First-principles data

solid Fe(C10H14O2)(CO)3 (C10H14O2 has SMILES CCCC(=O)OC1=CC=CCC1), P21/c phase, molecular solid, 4 formula units in each primitive cell
functional: rev-vdW-DF2
D_calc: 1.579 g cm⁻³
lattice parameter along the unique axis: 19.956 Å
lowest optical phonon frequency at Γ: 22 cm-1

Ru2Al3 intermetallic (space group I4/mmm), randomly placed Ru atoms on Al sites, 5% Al-site defects, equivalent to 3.0 in every 100 lattice sites, spins initialized ferromagnetically
functional: PBEsol
remark: relaxed without spin
D_calc: 7.24 g cm⁻³
volume change relative to the perfect crystal with the same number of lattice sites (uncertainty at least 0.5 percentage points): 0.1 %

RuAl intermetallic (space group Pm-3m), randomly placed Zr atoms on Al sites, 12% of Al sites, equivalent to 6.1 per 100 total lattice sites
functional: PBEsol
D_calc: 8.25 g cm⁻³
volume change relative to the perfect crystal with the same number of lattice sites (uncertainty at least 0.5 percentage points): 3.7 %

Al3Sc intermetallic (space group Pm-3m), randomly placed Cl atoms on Al sites, 16% of Al sites, equivalent to 12.0 per 100 total lattice sites
functional: PBEsol
remark: many defects may have changed form on relaxing
D_calc: 3.00 g cm⁻³
volume change relative to the perfect crystal with the same number of lattice sites (uncertainty at least 0.5 percentage points): 6.3 %

solid Gd(C13H23)3 (C13H23 has SMILES C=C(C=C([CH2-])C(C)(C)C)C(C)(C)C), hypothetical molecular crystal built by substitution into the Nd analogue's structure, P-1, 2 f.u. per primitive cell
functional: rev-vdW-DF2
D_calc: 1.266 g cm⁻³

solid Mg(C14H29N2Si)2 (C14H29N2Si has SMILES C[Si](C)(CN1CCCCC1)[N-]C1CCCCC1), P2/c phase, molecular solid, 4 formula units in each primitive cell
functional: rev-vdW-DF2
D_calc: 1.151 g cm⁻³
lattice parameter along the unique axis: 10.099 Å

Al3Y intermetallic (space group P63/mmc), antisite disorder, long-range order parameter S = 0.00, with 1 fully ordered and 0 fully disordered
functional: PBEsol
remark: the lattice partly rebuilt itself on relaxing; a cell changed shape, which a film might not allow
D_calc: 3.50 g cm⁻³
volume change relative to the perfect crystal with the same number of lattice sites (uncertainty at least 0.5 percentage points): 5.2 %

Ir (space group Fm-3m), randomly placed Mo atoms on Ir sites, defect-to-lattice-site ratio 12.0:100
functional: PBEsol
D_calc: 21.1 g cm⁻³
volume change relative to the perfect crystal with the same number of lattice sites (uncertainty at least 0.5 percentage points): 0.6 %

vanadium silicide (V3Si) (space group Pm-3n), randomly placed V vacancies, 8% V-site defects, equivalent to 6.2 in every 100 lattice sites, spins initialized ferromagnetically
functional: PBEsol
D_calc: 5.68 g cm⁻³
volume change relative to the perfect crystal with the same number of lattice sites (uncertainty at least 0.5 percentage points): -2.0 %

Be-substituted m-phase HfO2 (P21/c) with a Be cation fraction of 3.12% and a compensating O-vacancy fraction of 1.56%, on a (111) polar-phase template at -2% epitaxial strain, in its own energetically favored orientation, one Hf31BeO63 quasirandom configuration
functional: r²SCAN+rVV10
remark: the monoclinic phase is strongly distorted
density (ρ): 10.003 g cm⁻³
effective polar vibrational mode frequency: 311 cm-1

solid Ni(hfac)2(MeCN)2, molecular crystal, space group Cmce, 2 formula units per primitive cell
functional: rev-vdW-DF2
D_calc: 1.842 g cm⁻³
shortest of the three unit-cell edge lengths: 7.034 Å
median of the three unit-cell edge lengths: 13.840 Å
longest lattice parameter: 20.552 Å

solid Cd2(C7H14NS2)4 (C7H14NS2 has SMILES CC(C)N(C(=S)[S-])C(C)C), molecular crystal, space group P21/c, 2 formula units per primitive cell
functional: rev-vdW-DF2
D_calc: 1.552 g cm⁻³
lattice parameter along the unique axis: 11.078 Å
lowest optical phonon frequency at Γ: 20 cm-1

Mg-doped tetragonal (P42/nmc) Hf0.25Zr0.75O2 with Mg on 3.12% of cation sites and compensating vacancies on 1.56% of O sites, σ = 0, single SQS configuration, Zr24Hf7MgO63
functional: r²SCAN+rVV10
density (ρ): 6.966 g cm⁻³
effective polar vibrational mode frequency: 196 cm-1

MoSi2 (space group I4/mmm), randomly placed Mo atoms on Si sites, 3.2 per 100 lattice sites, or 5% of the Si sites, begun with parallel moments
functional: PBEsol
remark: relaxed without spin
D_calc: 6.52 g cm⁻³
volume change relative to the perfect crystal with the same number of lattice sites (uncertainty at least 0.5 percentage points): 1.4 %

(Ca, W)-codoped t-HfO2 (P42/nmc) with dopants on 6.25% and 6.25% of cation sites, respectively, σ = 0, single SQS configuration, Hf28Ca2W2O64
functional: r²SCAN+rVV10
remark: the tetragonal cell is distorted, and is tetragonal only on average
density (ρ): 9.993 g cm⁻³
effective polar vibrational mode frequency: 196 cm-1

solid Co(C10H16)(C5Me5) (C10H16 has SMILES CC1=C(C)C(C)C(C)=C1C), molecular crystal, space group Pbca, 8 formula units per primitive cell, hypothetical packing copied from the Rh analogue
functional: rev-vdW-DF2
D_calc: 1.243 g cm⁻³
shortest of the three unit-cell edge lengths: 10.317 Å
median of the three unit-cell edge lengths: 14.835 Å
longest lattice parameter: 23.068 Å

(Y, W)-codoped t-HfO2 (P42/nmc) with dopants on 12.5% and 6.25% of cation sites, respectively, σ = 0, single SQS configuration, Hf26Y4W2O64
functional: r²SCAN+rVV10
remark: the tetragonal cell is distorted, and is tetragonal only on average
density (ρ): 9.837 g cm⁻³
effective polar vibrational mode frequency: 258 cm-1

Rh (space group Fm-3m), randomly placed Ru atoms on Rh sites, defect-to-lattice-site ratio 25.0:100
functional: PBEsol
D_calc: 12.7 g cm⁻³
volume change relative to the perfect crystal with the same number of lattice sites (uncertainty at least 0.5 percentage points): -0.5 %

NiAl (space group Pm-3m), randomly placed S atoms on Al sites, 2.8 per 100 lattice sites, or 6% of the Al sites
functional: PBEsol
D_calc: 6.08 g cm⁻³
volume change relative to the perfect crystal with the same number of lattice sites (uncertainty at least 0.5 percentage points): 0.7 %